First-principles data

1. SrZr4Te8 (space group C2/m): r2SCAN+rVV10 Vzz(Sr) -5.10 ×10²¹ V/m², EFG asymmetry parameter η at the Sr site 0.11, unsigned quadrupole coupling constant (QCC) of Sr 37.6 MHz, highest Sr NQR frequency 6.26 MHz
2. C22H24La2O16 (space group P-1): r2SCAN+rVV10 44 component of the elastic stiffness tensor in Voigt notation 10.8 GPa, 55 component of the elastic stiffness tensor in Voigt notation 1.2 GPa, 66 component of the elastic stiffness tensor in Voigt notation 6.6 GPa, 14 component of the elastic stiffness tensor in Voigt notation -4.0 GPa, 15 component of the elastic stiffness tensor in Voigt notation -2.8 GPa, 16 component of the elastic stiffness tensor in Voigt notation 0.4 GPa
3. YSc3Ga4 (space group P4/mmm): r2SCAN meta-GGA incompressibility 79 GPa
4. Na5AmNbP4 (space group Cc): r2SCAN meta-GGA energy above the ground-state hull 22 meV atom⁻¹, cohesive energy (E_coh) 3.26 eV/atom, ρ 3.56 g/cm^3, E_form (SOC) -0.746 eV/atom